B3PW91 run on Mg2HfTiN4 in P2/m, #10, +1.5% [001] uniaxial strain finished: calculated VBM–CBM gap = 2.02 eV